DFT results

When a surface Rh atom (bonded to 9 Rh, and to Se of the adsorbate; 0.1 Å above the adsorbate-free surface's top heavy atom) beside intact adsorbed H2Se on uncovered (111) face of rhodium (adsorption density 1.01 nm⁻²) is calculated with r²SCAN ΔSCF on r²SCAN+rVV10 geometries (remark: its lab check passed, but had no case like this; at best metastable, as a reacted form is lower), the core-level Rh 3d5/2 binding energy (from the Fermi level, calibrated to one measured line) is 307.12 eV, the core-level Rh 3d5/2 binding-energy shift (relative to the substrate's own line) is -0.10 eV, the initial-state part of the Rh 3d5/2 shift (relative to the substrate's own line) is -0.31 eV and the final-state (screening) part of the Rh 3d5/2 shift (relative to the substrate's own line) is 0.21 eV.